{"formula": "AlP (space group F-43m) doped with 3.8×10²⁰ cm⁻³ Se occupying 1.56% of the P sublattice", "case": "periodic array of neutral dopants, at the undoped r2SCAN lattice, no spin-orbit coupling", "xc": "TASK on r2SCAN geometries", "remark": "not checked against measurements", "computed E_C − E_V of the undoped host [eV]": 2.491}
{"formula": "InGaZnO4 in the R3m structure with 11.1% Mn occupancy of the Ga positions (dopant density 1.4×10²¹ cm⁻³)", "case": "crystal with Ga and Zn in separate layers, periodic array of neutral dopants, at the undoped r2SCAN lattice, no spin-orbit coupling", "xc": "DFT-r2SCAN", "remark": "not checked against measurements", "computed E_C − E_V of the undoped host [eV]": 1.749, "computed HOMO–LUMO gap of the doped supercell over the sampled k-points [eV]": 1.612}
{"formula": "GaAs (F-43m) with Hf on 3.12% of the Ga sites (6.9×10²⁰ cm⁻³)", "case": "periodic array of neutral dopants, at the undoped r2SCAN lattice, no spin-orbit coupling", "xc": "LAK on r2SCAN geometries", "remark": "not checked against measurements", "computed E_C − E_V of the undoped host [eV]": 1.414}
{"formula": "cubic SiC (3C, F-43m) with 3.12% of the silicon atoms replaced by manganese (1.5×10²¹ cm⁻³)", "case": "periodic array of neutral dopants, at the undoped r2SCAN lattice, no spin-orbit coupling", "xc": "HSE06 on r2SCAN geometries", "remark": "not checked against measurements", "computed E_C − E_V of the undoped host [eV]": 2.223}
{"formula": "germanium (space group Fd-3m) substitutionally doped with cadmium to 6.8×10²⁰ atoms/cm³ (1.56 atomic percent)", "case": "periodic array of neutral dopants, at the undoped r2SCAN lattice, no spin-orbit coupling, conduction band edge taken at L", "xc": "DFT-r2SCAN", "remark": "not checked against measurements; the band edge that is followed isn't the host's outermost in this method", "computed E_C − E_V of the undoped host [eV]": 0.448}
{"formula": "O-doped InN (P63mc, 1.39% of N sites substituted, 4.5×10²⁰ cm⁻³)", "case": "periodic array of neutral dopants, at the undoped r2SCAN lattice, no spin-orbit coupling", "xc": "LAK on r2SCAN geometries", "remark": "not checked against measurements", "computed E_C − E_V of the undoped host [eV]": 0.345}
{"formula": "V-doped SiGe (F-43m, 6.25% of Si sites substituted, 1.5×10²¹ cm⁻³)", "case": "ordered alloy, periodic array of neutral dopants, at the undoped r2SCAN lattice, no spin-orbit coupling", "xc": "HSE06 on r2SCAN geometries", "remark": "not checked against measurements", "computed E_C − E_V of the undoped host [eV]": 1.091}
{"formula": "oxygen-doped Si3Ge (P-4m2) containing 7.5×10²⁰ cm⁻³ of substitutional O_Ge (6.25% of that sublattice)", "case": "ordered alloy, periodic array of neutral dopants, at the undoped r2SCAN lattice, site symmetry mm2, no spin-orbit coupling", "xc": "HSE06 on r2SCAN geometries", "remark": "not checked against measurements", "computed E_C − E_V of the undoped host [eV]": 0.907}